Simulation summary

GLLB-SC gives Cl1 Ge1 I1 (Pnma) (cell parameters taken from SnClI) an electron effective mass of 0.52 m₀.